Calculated properties

With DFT (r2SCAN), we obtain for ZrTaO4 in I41md a mean Bader basin volume (Zr) of 10.7 Å³, a mean Bader basin volume (Ta) of 9.9 Å³ and a mean Bader basin volume (O) of 13.3 Å³.
Calculations on orthorhombic Mo6VW in Cmmm, orthorhombic with DFT (r2SCAN) yield a mean Bader basin volume (V) of 10.7 Å³, a mean Bader basin volume (W) of 17.1 Å³ and a mean Bader basin volume (Mo) of 15.9 Å³.
With r²SCAN+rVV10, we obtain for La2Br5 in P21/m a mean Bader basin volume (La) of 23.4 Å³ and a mean Bader basin volume (Br) of 34.9 Å³.
Calculations on monoclinic CeLi2Pb3Se6 in C2/m, monoclinic with r²SCAN+rVV10 yield a mean Bader basin volume (Li) of 4.3 Å³, a mean Bader basin volume (Pb) of 25.0 Å³, a mean Bader basin volume (Ce) of 19.6 Å³ and a mean Bader basin volume (Se) of 34.8 Å³.
Calculations on ScNi4B4 in P42/nmc with DFT (r2SCAN) yield a mean Bader basin volume (Sc) of 9.9 Å³, a mean Bader basin volume (Ni) of 10.4 Å³ and a mean Bader basin volume (B) of 8.2 Å³.
Calculations on trigonal ordered Ba0.5Sr0.5Fe2O4 in P-31m, trigonal with r²SCAN+U yield a mean Bader basin volume (Ba) of 24.1 Å³, a mean Bader basin volume (Sr) of 17.4 Å³, a mean Bader basin volume (Fe) of 9.8 Å³ and a mean Bader basin volume (O) of 16.0 Å³.
With r²SCAN+rVV10, we obtain for triclinic C22H38Cl2O8P2Pt in P-1, triclinic a mean Bader basin volume (Pt) of 25.5 Å³, a mean Bader basin volume (H) of 6.6 Å³, a mean Bader basin volume (C) of 7.8 Å³, a mean Bader basin volume (P) of 9.8 Å³, a mean Bader basin volume (O) of 13.4 Å³ and a mean Bader basin volume (Cl) of 29.1 Å³.
With DFT (r2SCAN), we obtain for tetragonal Fe2GdGeP in I4mm, tetragonal a mean Bader basin volume (Gd) of 16.8 Å³, a mean Bader basin volume (Fe) of 12.4 Å³, a mean Bader basin volume (Ge) of 18.9 Å³ and a mean Bader basin volume (P) of 18.3 Å³.
With r²SCAN+rVV10, we obtain for monoclinic C8H6O5Zn in C2/c, monoclinic a mean Bader basin volume (Zn) of 9.8 Å³, a mean Bader basin volume (H) of 4.9 Å³, a mean Bader basin volume (C) of 9.5 Å³ and a mean Bader basin volume (O) of 15.9 Å³.
With DFT (r2SCAN), we obtain for monoclinic Ca2PtZn2 in C2/c, monoclinic a mean Bader basin volume (Ca) of 14.8 Å³, a mean Bader basin volume (Pt) of 34.3 Å³ and a mean Bader basin volume (Zn) of 22.1 Å³.
Calculations on rhombohedral hafnium tin carbide (Hf2SnC) in R3m, rhombohedral with DFT (r2SCAN) yield a mean Bader basin volume (Hf) of 14.1 Å³, a mean Bader basin volume (Sn) of 27.3 Å³ and a mean Bader basin volume (C) of 14.0 Å³.
Calculations on monoclinic GaRuZn2 in P2_1/m, monoclinic with DFT (r2SCAN) yield a mean Bader basin volume (Ru) of 17.7 Å³, a mean Bader basin volume (Zn) of 12.3 Å³ and a mean Bader basin volume (Ga) of 13.0 Å³.
Calculations on rhombohedral ordered Rb0.5Na0.5HgI3 in R3, rhombohedral with r²SCAN+rVV10 yield a mean Bader basin volume (Rb) of 29.8 Å³, a mean Bader basin volume (Na) of 10.7 Å³, a mean Bader basin volume (Hg) of 30.4 Å³ and a mean Bader basin volume (I) of 53.5 Å³.
With r²SCAN+rVV10, we obtain for monoclinic ordered Hf0.5Ti0.5S3 in Pm, monoclinic a mean Bader basin volume (Hf) of 11.6 Å³, a mean Bader basin volume (Ti) of 9.0 Å³ and a mean Bader basin volume (S) of 22.6 Å³.
With r²SCAN+rVV10, we obtain for monoclinic Ce2K3Se6Tl in C2/m, monoclinic a mean Bader basin volume (K) of 22.0 Å³, a mean Bader basin volume (Tl) of 30.4 Å³, a mean Bader basin volume (Ce) of 20.0 Å³ and a mean Bader basin volume (Se) of 38.9 Å³.
With DFT (r2SCAN), we obtain for tetragonal B2MoRh5Sc2 in P4/mbm, tetragonal a mean Bader basin volume (Sc) of 10.0 Å³, a mean Bader basin volume (Mo) of 14.8 Å³, a mean Bader basin volume (Rh) of 17.2 Å³ and a mean Bader basin volume (B) of 7.4 Å³.